DD-PBE0 on HSE06 geometries run on m-HfO₂, Si_Hf-S_O pair, charge -1, spin 1/2, on the O site with 4 Hf at a mean 2.20 Å, about C1 symmetry, nucleus: Si with 3 O at 1.66 to 1.70 Å and 1 S at 2.26 Å, part of the defect and with the most spin (remark: this charge is never the stable one) finished: spin-up minus spin-down electron count in the atom's Voronoi cell = 0.394 electrons
transition-state theory on r²SCAN+rVV10 with PBEsol's prefactor run on lone Fe ad-atom on Hf(0001) (remark: this method missed its lab check on barriers; the search for paths was incomplete; the adatom is metastable, as it's lower once it enters or rearranges the surface; functionals disagree on its spin; the slab's magnetism may be an artefact; only a scale, as the barrier is under 3 kT) finished: site-to-site jump frequency per path along the easiest direction at 100 °C = 5.7e+11 s⁻¹, site-to-site jump frequency per path along the easiest direction at 250 °C = 1.2e+12 s⁻¹, site-to-site jump frequency per path along the easiest direction at 400 °C = 1.8e+12 s⁻¹
B2GP-PLYP-D3(BJ)//ωB97X-D3(BJ) run on the gas-phase dissociative electron attachment e⁻ + LaH(tBu)2 → LaH(tBu)⁻ + tBu (remark: not checked against measurements) finished: 0 K thermochemical threshold energy = 1.79 eV
DFT-HSE06 run on Al7BN8 [Cm], interstitial Ag, an ordered alloy (remark: this charge state isn't settled) finished: d_NN(Ag–N) at q = +4 = 2.15 Å, d_NN(Ag–B) at q = +1 = 1.98 Å, d_NN(Ag–B) at q = 0 = 2.02 Å, d_NN(Ag–B) at q = -1 = 1.99 Å
HSE06 ΔSCF on r²SCAN+rVV10 geometries run on chlorine-passivated Si₀.₅Ge₀.₅(100)-2×1 surface (one Cl on each dimer atom), surface Cl atom (bonded to Ga of the adsorbate; 0.7 Å below the adsorbate-free surface's top heavy atom) beside reacted GaMe3 (split into C2H6ClGa (with Cl from the slab, on Cl) and CH3 (on Ge)), coverage 0.82 per nm² (remark: its lab check passed, but had no case like this; one random arrangement of the alloy; other products may be lower) finished: Cl 2p3/2 binding energy (referenced to the vacuum level of the adsorbate-free surface, calibrated to one measured line) = 203.82 eV
PBEsol on r²SCAN geometries run on hexagonal MoP [P6̄m2], Niᵢ diffusion (remark: not checked against measurements) finished: migration energy along [001] = 2.03 eV, E_m (3D), upper bound = 3.30 eV, dissolution energy of Ni at the rate-limiting saddle point (reference: bulk nickel) = 4.08 eV
rev-vdW-DF2 run on a bilayer of boron phosphide on WSSe (S-W-Se from the bottom) in AbA Ca stacking, sites lettered from the bottom, anions in capitals, strained to a common lattice (remark: not checked against measurements; sensitive to the choice of valence shells) finished: energy relative to AbA Bc stacking = 46.89 meV per unit cell, interlayer spacing d (between the facing atomic planes) = 3.666 Å
ωB97X-D3(BJ) run on complex of BBr₂CH₂CH₃ with Al(C₂H₅)₂Br formed when BBr₃ and Al(C₂H₅)₃ exchange ligands in the gas phase, singlet finished: entropy difference ΔS vs. free reactants (298 K, 1 bar) = -185.6 J/(mol K), length of the additional Br-Al bond between the two reactants = 2.46 Å, MBO of the extra Br–Al bond between the two reactants = 0.60, sum of Hirshfeld charges on the atoms of the first reactant = 0.02 e